{"compound": "gaseous PO2I", "system": "name: iododioxophosphorus", "method": "ωB97M-V//ωB97X-D3(BJ)", "I 5p character of the added electron's orbital in the geometry-optimised anion [%]": 29, "O 2p character of the added electron's orbital in the geometry-optimised anion [%]": 27, "P 3s character of the added electron's orbital in the geometry-optimised anion [%]": 21, "P 3p character of the added electron's orbital in the geometry-optimised anion [%]": 15, "share of the attached electron's orbital in the relaxed anion not accounted for by the isolated atoms' occupied shells [%]": 7, "rms radius of the anion orbital holding the extra electron after geometry relaxation [Å]": 2.1}
{"compound": "gaseous SiF2I2", "system": "name: difluorodiiodosilane", "method": "ωB97M-V//ωB97X-D3(BJ)", "I 5p character of the added electron's orbital in the geometry-optimised anion [%]": 48, "Si 3s character of the added electron's orbital in the geometry-optimised anion [%]": 28, "Si 3p character of the added electron's orbital in the geometry-optimised anion [%]": 15, "share of the attached electron's orbital in the relaxed anion not accounted for by the isolated atoms' occupied shells [%]": 5, "rms radius of the anion orbital holding the extra electron after geometry relaxation [Å]": 2.6}